Computed values

ωB97M-V/SMD//B3LYP-D4 run on second transition state in the aqueous cleavage of the Si-B bond of SiF3-BH3⁻ (a cluster model of boron-doped silicon) by water, 3 further explicit waters, in pure water, associative path; at this point: H transfer finished: Si-B Wiberg bond order (bond to the leaving group) = 0.91, intrinsic atomic orbital charge on the central Si = 1.72 e, intrinsic atomic orbital charge on the leaving B = -0.66 e
r²SCAN run on amorphous In-Ga mixed oxide with a molar In-to-Ga ratio of 1:5, Ga atom (with a share of the trapped electrons; neighbours O at 1.94, 1.98, 2.04 and 2.10 Å; nearest metal Ga at 2.55 Å; 1.72 Å from the defect) at an O vacancy (charge 0; the missing O was bonded to 3 Ga; nearest metals Ga at 1.4 Å, Ga at 1.7 Å, Ga at 2.8 Å, Ga at 3.1 Å and Ga at 3.3 Å) (remark: such values missed their lab check; a learned potential made the glass; includes a lasting rearrangement of the glass) finished: quadrupole coupling C_Q of ⁷¹Ga = 32.7 MHz, field-gradient asymmetry η = 0.03
DD-r2SCAN + one-dimensional multiphonon theory with HSE06 coupling run on rutile GeO2 (P42/mnm), Au on Ge's site, net spin 0 μB at charge +1 and 1 μB at charge 0, in a metastable form at charge 0 (remark: the carrier changes its orbital on the way; from an extrapolated curve; other routes probably dominate; such values missed their lab check badly, and real capture can be far faster) finished: direct multiphonon capture cross-section at 300 K (electron capture at charge +1) = 4e-18 cm²
harmonic transition-state theory on RPBE//rev-vdW-DF2 run on decomposition of surface-bound OC(O)CC(O)O to surface-bound OC(O)CCO and oxygen adatom on Ir(100) (remark: the saddle has no imaginary mode on a rigid slab) finished: log10 of the forward rate constant in s⁻¹ (200 °C) = 6.3, log10 of the forward rate constant in s⁻¹ (300 °C) = 7.6, log10 of the forward rate constant in s⁻¹ (400 °C) = 8.6, log10 of the backward rate constant in s⁻¹ (300 °C, per site at unit coverages) = 8.9